Simulation summary

| Crystal | Case | Theory | Remark | Result |
|---|---|---|---|---|
| the reaction PH* → H* + P* on Co/Si-terminated CoSi2(110) | - | harmonic transition-state theory on rev-vdW-DF2 | this method missed its lab check on barriers | log10 of the forward rate constant in s⁻¹ (200 °C) 11.4; log10 of the forward rate constant in s⁻¹ (300 °C) 11.8; log10 of the forward rate constant in s⁻¹ (400 °C) 12.0; log10 of the backward rate constant in s⁻¹ (300 °C, per site at unit coverages) 8.5 |
| Mo((CH3)3CN)2(N(CH3)2)2* dissociating to Mo(CH3C(CH2)(CH3)N)((CH3)3CN)(N(CH3)2)2* + H* on Mo(321) with θ(Si) = 5.4 nm⁻² | 1.67 nm² surface supercell | harmonic transition-state theory on r2SCAN+rVV10//rev-vdW-DF2 | the same calculation in rev-vdW-DF2 missed its lab check on clean surfaces' barriers; may be too fast, as any rise to the separated fragments isn't counted | log10 of the forward rate constant in s⁻¹ (200 °C) 7.9; log10 of the forward rate constant in s⁻¹ (300 °C) 9.1; log10 of the forward rate constant in s⁻¹ (400 °C) 10.0; log10 of the reaction probability per collision from the gas (300 °C) 0.0 |
| decomposition of adsorbed cyclic CH2CHCHCH2CHCHCHCH into adsorbed cyclic CCH2CHCHCHCHCH2CH plus adsorbed H on θ-CuAl2(101) with Al/Cu termination | - | harmonic transition-state theory on optB88-vdW//rev-vdW-DF2 | the same calculation in rev-vdW-DF2 missed its lab check on barriers; the surface itself rearranges | log10 of the forward rate constant in s⁻¹ (200 °C) 2.1; log10 of the forward rate constant in s⁻¹ (300 °C) 4.0; log10 of the forward rate constant in s⁻¹ (400 °C) 5.3; log10 of the backward rate constant in s⁻¹ (300 °C, per site at unit coverages) 3.0 |
| cleavage of TaF5* into TaF4* + F* on an Al3Ta(110) slab terminated by Al and pre-covered by 5.0 C2H5 per nm² | 1.4 nm² surface supercell | harmonic transition-state theory on r2SCAN+rVV10//rev-vdW-DF2 | the same calculation in rev-vdW-DF2 missed its lab check on clean surfaces' barriers; the layer rearranges into a higher form than its reference, and a lower one may exist; may be too fast, as any rise to the separated fragments isn't counted | log10 of the forward rate constant in s⁻¹ (200 °C) 10.4; log10 of the forward rate constant in s⁻¹ (300 °C) 10.8; log10 of the forward rate constant in s⁻¹ (400 °C) 11.0; log10 of the reaction probability per collision from the gas (300 °C, if the layer doesn't block it) 0.0 |
| *Pt(CH2CHCH2) + *O → *Pt(CH2CHCH) + *OH on Pt(111) | - | harmonic transition-state theory on RPBE//rev-vdW-DF2 | - | log10 of the forward rate constant in s⁻¹ (200 °C, per site at unit coverages) -1.0; log10 of the forward rate constant in s⁻¹ (300 °C, per site at unit coverages) 1.4; log10 of the forward rate constant in s⁻¹ (400 °C, per site at unit coverages) 3.2; log10 of the backward rate constant in s⁻¹ (300 °C, per site at unit coverages) 5.3 |
| Ru(PF3)* → Ru* + PF3* on the Al/Ru-terminated (110) surface of RuAl | - | harmonic transition-state theory on rev-vdW-DF2 | this method missed its lab check on barriers | log10 of the forward rate constant in s⁻¹ (200 °C) 9.1; log10 of the forward rate constant in s⁻¹ (300 °C) 9.6; log10 of the forward rate constant in s⁻¹ (400 °C) 10.0; log10 of the backward rate constant in s⁻¹ (300 °C, per site at unit coverages) 4.7 |
| reaction Ir(C2H4)2(Cp)* → Ir(cyclo[CCHCHCHCH])(C2H4)2* + H* on Ir(111) precovered with 5.6 CO per nm² | 1.61 nm² surface supercell | harmonic transition-state theory on RPBE//rev-vdW-DF2 | may be too fast, as any rise to the separated fragments isn't counted; the reactant is unbound in this method, so this means little | log10 of the forward rate constant in s⁻¹ (200 °C) 7.5; log10 of the forward rate constant in s⁻¹ (300 °C) 8.5; log10 of the forward rate constant in s⁻¹ (400 °C) 9.2 |
| reaction Ru(EtCp)2* → Ru(EtCp)* + (EtCp)* on Ru(10-15) precovered with 5.9 NH per nm² | 1.69 nm² surface supercell | harmonic transition-state theory on r2SCAN+rVV10//rev-vdW-DF2 | the same calculation in rev-vdW-DF2 missed its lab check on clean surfaces' barriers; the layer rearranges into a higher form than its reference, and a lower one may exist; an adsorbate's ring lies on the surface, and has nearly left its metal; an adsorbed state may be short-lived; the barrier may be too high, as the path starts above the reactants' lowest state; the search may have missed a lower arrangement of the layer; may be too fast, as any rise to the separated fragments isn't counted | log10 of the forward rate constant in s⁻¹ (200 °C) 6.4; log10 of the forward rate constant in s⁻¹ (300 °C) 7.4; log10 of the forward rate constant in s⁻¹ (400 °C) 8.2 |
| the reaction CH2CH* → CH2C* + H* on Si-terminated HfSi(210) (axes b < c < a) | - | harmonic transition-state theory on r2SCAN+rVV10//rev-vdW-DF2 | the same calculation in rev-vdW-DF2 missed its lab check on barriers | log10 of the forward rate constant in s⁻¹ (200 °C) 4.4; log10 of the forward rate constant in s⁻¹ (300 °C) 6.0; log10 of the forward rate constant in s⁻¹ (400 °C) 7.1; log10 of the backward rate constant in s⁻¹ (300 °C, per site at unit coverages) 7.3 |
| the reaction Rh(cyclo[CCHCHCHCH])(cod)* → Rh(cod)* + cyclo[CCHCHCHCH]* on Rh(111) | cod: 1,5-cyclooctadiene | harmonic transition-state theory on r2SCAN+rVV10//rev-vdW-DF2 | the same calculation in rev-vdW-DF2 missed its lab check on barriers; an adsorbate's ring lies on the surface, and has nearly left its metal; the slab's lower magnetic state isn't used | log10 of the forward rate constant in s⁻¹ (200 °C) 5.5; log10 of the forward rate constant in s⁻¹ (300 °C) 6.8; log10 of the forward rate constant in s⁻¹ (400 °C) 7.7 |
| reaction Hf(N(CH3)2)3(NH)* + H* → Hf(N(CH3)2)2(NH)* + HN(CH3)2* on Hf/N-terminated HfN(100) | - | harmonic transition-state theory on optB88-vdW//rev-vdW-DF2 | the same calculation in rev-vdW-DF2 missed its lab check on barriers; a much lower path may exist | log10 of the forward rate constant in s⁻¹ (200 °C, per site at unit coverages) -12.1; log10 of the forward rate constant in s⁻¹ (300 °C, per site at unit coverages) -7.7; log10 of the forward rate constant in s⁻¹ (400 °C, per site at unit coverages) -4.6; log10 of the backward rate constant in s⁻¹ (300 °C, per site at unit coverages) 3.8 |
| surface reaction HBr(a) → Br(a) + H(a) over Si-terminated Mo3Si(110) precovered by Br at 7.4 per nm² | 1.35 nm² surface supercell | harmonic transition-state theory on optB88-vdW//rev-vdW-DF2 | the same calculation in rev-vdW-DF2 missed its lab check on clean surfaces' barriers; the layer rearranges into a higher form than its reference, and a lower one may exist | log10 of the forward rate constant in s⁻¹ (200 °C) 0.9; log10 of the forward rate constant in s⁻¹ (300 °C) 2.9; log10 of the forward rate constant in s⁻¹ (400 °C) 4.3; log10 of the backward rate constant in s⁻¹ (300 °C, per site at unit coverages) 4.3; log10 of the reaction probability per collision from the gas (300 °C, if the layer doesn't block it) -9.1 |
| reaction Al(N(CH3)2)(Cp)* → Al(N(CH3)2)* + (Cp)* on Al-terminated NiAl(100) | - | harmonic transition-state theory on r2SCAN+rVV10//rev-vdW-DF2 | the same calculation in rev-vdW-DF2 missed its lab check on barriers; an adsorbate's ring lies on the surface, and has nearly left its metal; the saddle is mainly another motion than the bond's breaking | log10 of the forward rate constant in s⁻¹ (200 °C) 1.7; log10 of the forward rate constant in s⁻¹ (300 °C) 3.9; log10 of the forward rate constant in s⁻¹ (400 °C) 5.4 |
| the reaction CoCp(CO)2* → Co(cyclo[CCHCHCHCH])(CO)2* + H* on Co/Si-terminated CoSi(100) precovered with 1.9 (Cp) per nm² | 1.56 nm² cell | harmonic transition-state theory on rev-vdW-DF2 | this method missed its lab check on clean surfaces' barriers; an adsorbed state may be short-lived; may be too fast, as any rise to the separated fragments isn't counted | log10 of the forward rate constant in s⁻¹ (200 °C) 11.2; log10 of the forward rate constant in s⁻¹ (300 °C) 11.6; log10 of the forward rate constant in s⁻¹ (400 °C) 11.9 |
| Al–CH3CH(CH2)CH3 bond scission in adsorbed Al(CH3CH(CH2)CH3)2(EtCp) giving Al(CH3CH(CH2)CH3)(EtCp)* + CH3CH(CH2)CH3* on CoAl(110) with mixed Al/Co termination | - | harmonic transition-state theory on optB88-vdW//rev-vdW-DF2 | the same calculation in rev-vdW-DF2 missed its lab check on barriers; the program warned about an electronic state; an adsorbate's ring lies on the surface, and has nearly left its metal | log10 of the forward rate constant in s⁻¹ (200 °C) 9.2; log10 of the forward rate constant in s⁻¹ (300 °C) 9.8; log10 of the forward rate constant in s⁻¹ (400 °C) 10.2; log10 of the backward rate constant in s⁻¹ (300 °C, per site at unit coverages) 5.4 |
| reaction Ni(CH3CH(CH2)NC(CH3)NCH(CH3)CH3)(iPr-amd)* → Ni(iPr-amd)* + CH3CH(CH2)NC(CH3)NCH(CH3)CH3* on Ni/Si-terminated NiSi(010) (axes b < a < c) | iPr-amd: N,N'-diisopropylacetamidinate | harmonic transition-state theory on RPBE//rev-vdW-DF2 | the surface itself rearranges; may include a sideways shift of the top layer, which this method favours; no saddle, as the path falls straight to the products | log10 of the forward rate constant in s⁻¹ (200 °C) 11.4; log10 of the forward rate constant in s⁻¹ (300 °C) 11.6; log10 of the forward rate constant in s⁻¹ (400 °C) 11.7 |
| the reaction SiF3N(CH3)2* → N(CH3)2* + SiF3* on Si-terminated ZrSi2(021) (axes c < a < b) | - | harmonic transition-state theory on rev-vdW-DF2 | this method missed its lab check on barriers; DFT didn't follow the whole path | log10 of the forward rate constant in s⁻¹ (200 °C) 5.9; log10 of the forward rate constant in s⁻¹ (300 °C) 6.7; log10 of the forward rate constant in s⁻¹ (400 °C) 7.3; log10 of the backward rate constant in s⁻¹ (300 °C, per site at unit coverages) -2.5; log10 of the reaction probability per collision from the gas (300 °C) -6.0 |
| ZrCpCl3* + Al(CH3)2* → ZrCpCl2* + Al(CH3)2Cl* on Al-terminated D0_23-ZrAl3(110) | - | harmonic transition-state theory on optB88-vdW//rev-vdW-DF2 | the same calculation in rev-vdW-DF2 missed its lab check on barriers; the barrier may be too low, as DFT didn't follow the whole path | log10 of the forward rate constant in s⁻¹ (200 °C, per site at unit coverages) 10.6; log10 of the forward rate constant in s⁻¹ (300 °C, per site at unit coverages) 10.8; log10 of the forward rate constant in s⁻¹ (400 °C, per site at unit coverages) 11.0; log10 of the backward rate constant in s⁻¹ (300 °C, per site at unit coverages) 6.5 |
| reaction CoO(Cp)* → Co(Cp)* + O* on Co(0001) | - | harmonic transition-state theory on rev-vdW-DF2 | this method missed its lab check on barriers | log10 of the forward rate constant in s⁻¹ (200 °C) 8.4; log10 of the forward rate constant in s⁻¹ (300 °C) 9.2; log10 of the forward rate constant in s⁻¹ (400 °C) 9.8; log10 of the backward rate constant in s⁻¹ (300 °C, per site at unit coverages) 8.9 |
| the reaction TaH(NH3)Cp2* → TaHCp2* + NH3* on N-terminated ε-TaN(10-11) | - | harmonic transition-state theory on r2SCAN+rVV10//rev-vdW-DF2 | the same calculation in rev-vdW-DF2 missed its lab check on barriers; an adsorbate's ring lies on the surface, and has nearly left its metal; the barrier may be far too high, as the path may not begin at the reactant's lowest pose | log10 of the forward rate constant in s⁻¹ (200 °C) 4.4; log10 of the forward rate constant in s⁻¹ (300 °C) 6.0; log10 of the forward rate constant in s⁻¹ (400 °C) 7.1; log10 of the backward rate constant in s⁻¹ (300 °C, per site at unit coverages) -9.5 |
| the reaction Mo(NH2)Cl5* → MoCl5* + NH2* on Mo/N-terminated β-Mo2N(001) | - | harmonic transition-state theory on rev-vdW-DF2 | this method missed its lab check on barriers; the path may rise further; only an estimate, as no saddle converged; further bonds break past the saddle | log10 of the forward rate constant in s⁻¹ (200 °C) 8.4; log10 of the forward rate constant in s⁻¹ (300 °C) 9.1; log10 of the forward rate constant in s⁻¹ (400 °C) 9.7; log10 of the backward rate constant in s⁻¹ (300 °C, per site at unit coverages) -11.1 |
| I transfer from adsorbed MoO2I to the Mo/Si-terminated tetragonal MoSi2(110) surface to give MoO2* and I* | - | harmonic transition-state theory on rev-vdW-DF2 | this method missed its lab check on barriers; the saddle has no imaginary mode on a rigid slab | log10 of the forward rate constant in s⁻¹ (200 °C) 7.4; log10 of the forward rate constant in s⁻¹ (300 °C) 8.3; log10 of the forward rate constant in s⁻¹ (400 °C) 8.9; log10 of the backward rate constant in s⁻¹ (300 °C, per site at unit coverages) 9.7 |
| reaction Pt(CH3)3(Cp)* → Pt(cyclo[CCHCHCHCH])(CH3)3* + H* on Si-terminated PtSi(011) (axes b < a < c) precovered with 5.7 Cl per nm² | 1.58 nm² surface supercell | harmonic transition-state theory on RPBE//rev-vdW-DF2 | the surface itself rearranges; the layer rearranges into a higher form than its reference, and a lower one may exist; may be too fast, as any rise to the separated fragments isn't counted; the reactant is unbound in this method, so this means little | log10 of the forward rate constant in s⁻¹ (200 °C) -13.6; log10 of the forward rate constant in s⁻¹ (300 °C) -9.2; log10 of the forward rate constant in s⁻¹ (400 °C) -6.0 |
| reaction Ni(acac)* + H* → Ni* + Hacac* on Al-terminated Ni2Al3(10-11) | Hacac: acetylacetone (enol), acac: acetylacetonate | harmonic transition-state theory on RPBE//rev-vdW-DF2 | the barrier may be far too high, as the path may not begin at the reactant's lowest pose; only an estimate, as no saddle converged | log10 of the forward rate constant in s⁻¹ (200 °C, per site at unit coverages) -8.8; log10 of the forward rate constant in s⁻¹ (300 °C, per site at unit coverages) -5.0; log10 of the forward rate constant in s⁻¹ (400 °C, per site at unit coverages) -2.3; log10 of the backward rate constant in s⁻¹ (300 °C, per site at unit coverages) 3.2 |